{"compound": "InBi", "space_group": "P-6m2", "system": "+2% uniaxial strain along [0001]", "method": "DFT (LDA)", "remark": "doubtful: the k-mesh, or the interpolation on it, may be too coarse", "density of states within about 0.2 eV of the Fermi level [states/eV per atom]": 0.545}